First-principles data

One impact of a neutral 50 eV Xe atom on bare Si(100), with buckled dimers (p(2×2)) (incident along the normal, aimed at a point 0.1 Å from the highest Si atom, on a line that passes 0.10 Å from Si at the top and 1.82 Å from Si 1.4 Å below the top, slab at 0 K) was studied in r²SCAN (remark: not checked against measurements; the slab is thin for this impact; not converged with the k-mesh; one trajectory, not a mean), where its post-impact energy change, relaxed slab holding the Xe plus departed species at rest, referenced to the pristine slab plus free projectile equals 15.74 eV.